First-principles data

With r2SCAN+U, we obtain for BaNiF4 (Cmc21) a m*_DOS (electrons) of 12 m0, a Nc at room temperature of 9.8e+20 per cm³, a spacing of the two lowest conduction bands in the spin channel of the CBM of 0.00 eV, a valence-band hole effective mass of 10 m0, a hole DOS effective mass of 11 m0 and an effective DOS Nv (T = 300 K) of 9.7e+20 per cm³.